Computed values

Task: estimate the r²SCAN result for Y3BiRu4O14 (R-3m).
Answer: distance between the nearest ruthenium and oxygen atoms 2.00 Å, distance between the nearest yttrium and oxygen atoms 2.19 Å and distance between the nearest bismuth and oxygen atoms 2.27 Å

Q: What does r²SCAN give for AgZn4Al (No. 216)?
A: The distance between nearest zinc atoms is 2.52 Å, the distance between the nearest silver and zinc atoms is 2.96 Å and the distance between the nearest zinc and aluminum atoms is 2.96 Å.